Computed values

Formula & Symmetry & Case & Functional & Remark & Result & experiment \\
\hline
CuO & No. 131 & (101) surface, slab thickness = 5.0 Å & SevenNet-l3i5 (machine-learned potential) & - & surface energy 0.5 J m⁻² & - \\
cinnabar HgTe & P3121 & (10-10) surface, 14.9 Å film & GGA-PBE & - & ionization potential (IP) 5.2 eV & HgTe (F-43m): ionisation energy 5.5 eV (photoelectric threshold) \\
Si4C3Ge & P-43m & B substituting for Si, 1 in 32 & r²SCAN & doubtful & near-Fermi-level density of states (DOS, window half-width ≈ 0.4 eV) 0.133 states/eV per atom & - \\
AlSb & No. 119 & Sn-on-Al substitution, 25% Sn-doped, under -1.5% (001) epitaxial strain & DFT-LDA & doubtful & length of lattice vector c 6.511 angstrom & - \\
Ni3Mg2CaH9 & No. 164 & - & MACE-MPA-0 (machine-learned potential) & - & volume per atom 8 Å^3/atom & - \\
rock salt CaSe & No. 225 & P-on-Se substitution, substituted fraction x = 1/16 & GGA-PBE & doubtful: the moment doesn't fit the electron count, so bands are partly filled on this k-mesh & total spin moment per cell 0.777 Bohr magnetons; largest atomic spin magnetic moment 0.185 Bohr magnetons & - \\
AgK2As & No. 63 & - & revPBE & - & isotropic shear modulus μ (Hill approximation) 9.46 GPa; VRH Young's modulus 24.30 GPa; isotropic Poisson ratio (VRH) 0.285; aggregate compressional wave velocity VP 3.059 km s⁻¹; polycrystalline transverse sound velocity 1.678 km s⁻¹; elastic Debye temperature θD 175.0 K & - \\
Na3PS2Se2 & No. 4 & - & DFT-LDA & doubtful: it includes the strain energy of another functional's geometry & ΔEf -0.9 eV per atom & - \\
CeBaO2F2 & No. 160 & - & GGA-PBE & - & calculated energy gap 1.9 eV & - \\
CoRu & No. 164 & (10-10) surface, slab thickness = 4.6 Å & GGA-PBE & - & near-Fermi-level density of states (DOS, window half-width ≈ 0.2 eV) 1.418 states/eV per atom; spin polarisation near the Fermi level -35.06 %; largest atomic spin magnetic moment 1.752 Bohr magnetons & - \\
SnSiGe2O8 & Imm2 & - & rigid-ion Morse (force field) & - & bulk modulus K 263 GPa & - \\
La2O2Se & No. 164 & (11-20) surface, slab thickness = 8.1 Å & PBE+D3(BJ) & doubtful: it includes the strain energy of another functional's geometry & surface energy 1.1 J m⁻² & - \\